Formula; Symmetry; System; Method; Result
Al2Co3Cu; P4mm; -; r²SCAN; "a-axis length 2.863 Å; lattice parameter c 8.537 Å; crystallographic density D_x 6.986 g/cm^3; average nearest-neighbor distance 2.436 Å; shortest interatomic distance 2.391 Å"
Hf3S4Te2; P3m1; Zr substituting for Hf (site 2 of 3), 1 in 12; rVV10; energy of substitution -0.07 eV
Au2Bi2Sn; P-1; Hg_Au center (7-fold site), 1 in 12; GGA-PBEsol; "a-axis length 4.115 Å; b lattice parameter 5.936 Å; lattice parameter c 10.57 Å; ⟨d⟩ from the doped site to its 7 NNs 3.076 Å; relative change in mean atomic volume -1.171 %"
Al11RuY; P-1; Y_Al^{0} center (next to 10 Al), 26-atom cell; HSE; N(E) within ~0.4 eV of E_F 0.352 states/eV per atom
InSc3O6; Cm; -; r²SCAN; formation energy per atom -3.30 eV per atom
K2Pt; Fm-3m; (110) face, 10.6 Å film; GW (G0W0@r²SCAN); theoretical energy band gap 2.46 eV
RbKAgP; Amm2; Na substituting for Rb, 1 in 8; r²SCAN; "theoretical widest band gap in the vicinity of the Fermi level 1.408 eV; theoretical E_gap (HOMO-LUMO) 1.408 eV"
LaNiPt4; P6/mmm; -; HSE; volume per atom 17.6 Å3/atom